r2SCAN+U shifted to the HSE06 gap run on BaNi2F8 (C2) finished: static index of refraction (electronic only) = 1.70, optical dielectric constant = 2.90, optical constant n at 589 nm = 1.78, optical anisotropy Δn in the long-wavelength limit = 0.128, birefringence at a wavelength of 589 nm = 0.124, V-number = 8.7
r2SCAN+rVV10 shifted to the HSE06 gap run on BaSrAsBr (#160) finished: static index of refraction (electronic only) = 2.35, optical dielectric constant = 5.50, optical constant n at 589 nm = 2.81, optical anisotropy Δn in the long-wavelength limit = 0.026, birefringence at a wavelength of 589 nm = 0.168, lowest photon energy with direct absorption coefficient α_dir ≥ 1 μm⁻¹ = 2.01 eV
r2SCAN+rVV10 shifted to the HSE06 gap run on potassium sodium magnesium chloride (K₃NaMg₂Cl₈) (#164) finished: static index of refraction (electronic only) = 1.56, optical dielectric constant = 2.45, optical constant n at 589 nm = 1.58, optical anisotropy Δn in the long-wavelength limit = 0.018, birefringence at a wavelength of 589 nm = 0.019, V-number = 50
r2SCAN+rVV10 shifted to the HSE06 gap run on Rb₂SeS₂ (#36) finished: static index of refraction (electronic only) = 2.09, optical dielectric constant = 4.36, optical constant n at 589 nm = 2.31, optical anisotropy Δn in the long-wavelength limit = 0.438, birefringence at a wavelength of 589 nm = 0.614, lowest photon energy with direct absorption coefficient α_dir ≥ 1 μm⁻¹ = 2.14 eV
r2SCAN+rVV10 shifted to the HSE06 gap run on potassium magnesium ruthenium chloride (KMgRuCl₆) (#149) finished: static index of refraction (electronic only) = 1.79, optical dielectric constant = 3.20, optical constant n at 589 nm = 1.86, optical anisotropy Δn in the long-wavelength limit = 0.041, birefringence at a wavelength of 589 nm = 0.091, lowest photon energy with direct absorption coefficient α_dir ≥ 1 μm⁻¹ = 2.20 eV
r2SCAN+rVV10 shifted to the HSE06 gap run on barium lanthanum copper sulfide (BaLaCuS₃) (#63) finished: static index of refraction (electronic only) = 2.41, optical dielectric constant = 5.79, optical constant n at 589 nm = 2.55, optical anisotropy Δn in the long-wavelength limit = 0.091, birefringence at a wavelength of 589 nm = 0.102, lowest photon energy with direct absorption coefficient α_dir ≥ 1 μm⁻¹ = 2.72 eV
r2SCAN+U shifted to the HSE06 gap run on barium chromium vanadium oxide (BaCrV₂O₈) (#164) finished: static index of refraction (electronic only) = 2.10, optical dielectric constant = 4.41, optical constant n at 589 nm = 2.22, optical anisotropy Δn in the long-wavelength limit = 0.056, birefringence at a wavelength of 589 nm = 0.085, lowest photon energy with direct absorption coefficient α_dir ≥ 1 μm⁻¹ = 2.93 eV
r2SCAN+U shifted to the HSE06 gap run on Sr3FeO4F (I4/mcm) finished: static index of refraction (electronic only) = 1.84, optical dielectric constant = 3.38, optical constant n at 589 nm = 1.87, optical anisotropy Δn in the long-wavelength limit = 0.041, birefringence at a wavelength of 589 nm = 0.047, V-number = 35
r2SCAN+U shifted to the HSE06 gap run on CuFeAlO4 (C2221) finished: static index of refraction (electronic only) = 2.02, optical dielectric constant = 4.07, optical constant n at 589 nm = 2.09, optical anisotropy Δn in the long-wavelength limit = 0.152, birefringence at a wavelength of 589 nm = 0.180, V-number = 17
r2SCAN shifted to the HSE06 gap run on RbCu2VS4 (Ama2) finished: static index of refraction (electronic only) = 2.44, optical dielectric constant = 5.94, optical constant n at 589 nm = 2.79, optical anisotropy Δn in the long-wavelength limit = 0.149, birefringence at a wavelength of 589 nm = 0.227, lowest photon energy with direct absorption coefficient α_dir ≥ 1 μm⁻¹ = 2.27 eV
r2SCAN+rVV10 shifted to the HSE06 gap run on rubidium silver sulfide (RbAgS) (#63) finished: static index of refraction (electronic only) = 2.08, optical dielectric constant = 4.35, optical constant n at 589 nm = 2.18, optical anisotropy Δn in the long-wavelength limit = 0.229, birefringence at a wavelength of 589 nm = 0.271, V-number = 15
r2SCAN+rVV10 shifted to the HSE06 gap run on cesium lanthanum copper chloride (CsLaCuCl₅) (#15) finished: static index of refraction (electronic only) = 1.73, optical dielectric constant = 2.99, optical constant n at 589 nm = 1.77, optical anisotropy Δn in the long-wavelength limit = 0.059, birefringence at a wavelength of 589 nm = 0.071, V-number = 24
r2SCAN shifted to the HSE06 gap+SOC run on sodium thallium aluminum fluoride (NaTl₂Al₃F₁₂) (#166) finished: static index of refraction (electronic only) = 1.55, optical dielectric constant = 2.40, optical constant n at 589 nm = 1.57, optical anisotropy Δn in the long-wavelength limit = 0.005, birefringence at a wavelength of 589 nm = 0.006, V-number = 44
r2SCAN shifted to the HSE06 gap+SOC run on Bi₂N₂Se₃ (#2) finished: static index of refraction (electronic only) = 3.84, optical dielectric constant = 14.8, optical constant n at 589 nm = 3.03, optical anisotropy Δn in the long-wavelength limit = 2.005, birefringence at a wavelength of 589 nm = 0.189, lowest photon energy with direct absorption coefficient α_dir ≥ 1 μm⁻¹ = 0.63 eV
r2SCAN+U shifted to the HSE06 gap run on indium uranium chloride (In₂UCl₆) (#14) finished: static index of refraction (electronic only) = 1.87, optical dielectric constant = 3.49, optical constant n at 589 nm = 1.93, optical anisotropy Δn in the long-wavelength limit = 0.008, birefringence at a wavelength of 589 nm = 0.009, V-number = 20
r2SCAN shifted to the HSE06 gap run on Sr₂PO₃N (#62) finished: static index of refraction (electronic only) = 1.81, optical dielectric constant = 3.29, optical constant n at 589 nm = 1.84, optical anisotropy Δn in the long-wavelength limit = 0.031, birefringence at a wavelength of 589 nm = 0.033, V-number = 49
r2SCAN+rVV10 shifted to the HSE06 gap run on K₃NdAs₂S₈ (#15) finished: static index of refraction (electronic only) = 2.11, optical dielectric constant = 4.46, optical constant n at 589 nm = 2.20, optical anisotropy Δn in the long-wavelength limit = 0.092, birefringence at a wavelength of 589 nm = 0.123, V-number = 15
r2SCAN+U shifted to the HSE06 gap run on kröhnkite-type Na₂Mn(SO₄)₂·2H₂O finished: static index of refraction (electronic only) = 1.57, optical dielectric constant = 2.47, optical constant n at 589 nm = 1.58, optical anisotropy Δn in the long-wavelength limit = 0.029, birefringence at a wavelength of 589 nm = 0.029, V-number = 78; vs observed: refractive index 1.531 (at 589 nm, least principal value)
r2SCAN+U shifted to the HSE06 gap run on strontium calcium manganese oxide (Sr₄Ca₃MnO₈) (#166) finished: static index of refraction (electronic only) = 1.86, optical dielectric constant = 3.47, optical constant n at 589 nm = 1.90, optical anisotropy Δn in the long-wavelength limit = 0.002, birefringence at a wavelength of 589 nm = 0.002, V-number = 36
r2SCAN shifted to the HSE06 gap run on PtSi₄P₄ (#1) finished: static index of refraction (electronic only) = 4.39, optical dielectric constant = 19.2, optical constant n at 589 nm = 3.82, optical anisotropy Δn in the long-wavelength limit = 0.884, birefringence at a wavelength of 589 nm = 0.382, lowest photon energy with direct absorption coefficient α_dir ≥ 1 μm⁻¹ = 0.74 eV
r2SCAN shifted to the HSE06 gap run on lithium lead neptunium selenide (Li₂PbNpSe₄) (#10) finished: static index of refraction (electronic only) = 2.78, optical dielectric constant = 7.75, optical constant n at 589 nm = 3.08, optical anisotropy Δn in the long-wavelength limit = 0.245, birefringence at a wavelength of 589 nm = 0.292, lowest photon energy with direct absorption coefficient α_dir ≥ 1 μm⁻¹ = 1.33 eV
r2SCAN+rVV10 shifted to the HSE06 gap run on C₂₀H₁₆Br₂CuN₈O₈ (#2) finished: static index of refraction (electronic only) = 1.80, optical dielectric constant = 3.23, optical constant n at 589 nm = 1.84, optical anisotropy Δn in the long-wavelength limit = 0.494, birefringence at a wavelength of 589 nm = 0.555, V-number = 22
r2SCAN shifted to the HSE06 gap run on lithium chromium tin sulfide (LiCrSnS₄) (#74) finished: static index of refraction (electronic only) = 2.65, optical dielectric constant = 7.01, optical constant n at 589 nm = 2.97, optical anisotropy Δn in the long-wavelength limit = 0.058, birefringence at a wavelength of 589 nm = 0.090, lowest photon energy with direct absorption coefficient α_dir ≥ 1 μm⁻¹ = 2.18 eV
r2SCAN shifted to the HSE06 gap run on lutetium zirconium oxide (Lu₂ZrO₅) (#63) finished: static index of refraction (electronic only) = 1.89, optical dielectric constant = 3.56, optical constant n at 589 nm = 1.92, optical anisotropy Δn in the long-wavelength limit = 0.040, birefringence at a wavelength of 589 nm = 0.042, V-number = 47
r2SCAN+rVV10 shifted to the HSE06 gap run on C₆H₆CdN₄ (#2) finished: static index of refraction (electronic only) = 1.64, optical dielectric constant = 2.68, optical constant n at 589 nm = 1.66, optical anisotropy Δn in the long-wavelength limit = 0.091, birefringence at a wavelength of 589 nm = 0.097, V-number = 40
r2SCAN+rVV10 shifted to the HSE06 gap run on Sr₂SBr₂ (#164) finished: static index of refraction (electronic only) = 1.86, optical dielectric constant = 3.45, optical constant n at 589 nm = 1.90, optical anisotropy Δn in the long-wavelength limit = 0.021, birefringence at a wavelength of 589 nm = 0.024, V-number = 27
r2SCAN+rVV10 shifted to the HSE06 gap run on C10H10AuClN2S2 (C2/c) finished: static index of refraction (electronic only) = 1.98, optical dielectric constant = 3.93, optical constant n at 589 nm = 2.10, optical anisotropy Δn in the long-wavelength limit = 0.442, birefringence at a wavelength of 589 nm = 0.582, V-number = 8.8
r2SCAN+U shifted to the HSE06 gap run on magnesium nickel cobalt oxide (Mg₁₄NiCoO₁₆) (#47) finished: static index of refraction (electronic only) = 1.74, optical dielectric constant = 3.03, optical constant n at 589 nm = 1.76, optical anisotropy Δn in the long-wavelength limit = 0.018, birefringence at a wavelength of 589 nm = 0.021, V-number = 52
r2SCAN+rVV10 shifted to the HSE06 gap run on ZnIn₂TeSe₃ (#1) finished: static index of refraction (electronic only) = 2.71, optical dielectric constant = 7.33, optical constant n at 589 nm = 3.08, optical anisotropy Δn in the long-wavelength limit = 0.077, birefringence at a wavelength of 589 nm = 0.065, lowest photon energy with direct absorption coefficient α_dir ≥ 1 μm⁻¹ = 1.80 eV
r2SCAN+U shifted to the HSE06 gap run on ZnNiCrO(PO₄)₂ (#62) finished: static index of refraction (electronic only) = 1.88, optical dielectric constant = 3.53, optical constant n at 589 nm = 1.95, optical anisotropy Δn in the long-wavelength limit = 0.153, birefringence at a wavelength of 589 nm = 0.243, lowest photon energy with direct absorption coefficient α_dir ≥ 1 μm⁻¹ = 2.75 eV
r2SCAN+rVV10 shifted to the HSE06 gap run on Tl₃UGe₂Te₆ (#12) finished: static index of refraction (electronic only) = 4.30, optical dielectric constant = 18.5, optical constant n at 589 nm = 4.98, optical anisotropy Δn in the long-wavelength limit = 0.137, birefringence at a wavelength of 589 nm = 0.398, lowest photon energy with direct absorption coefficient α_dir ≥ 1 μm⁻¹ = 0.88 eV
r2SCAN+rVV10 shifted to the HSE06 gap run on potassium sodium yttrium bromide (KNa₂YBr₆) (#146) finished: static index of refraction (electronic only) = 1.72, optical dielectric constant = 2.94, optical constant n at 589 nm = 1.75, optical anisotropy Δn in the long-wavelength limit = 0.002, birefringence at a wavelength of 589 nm = 0.002, V-number = 33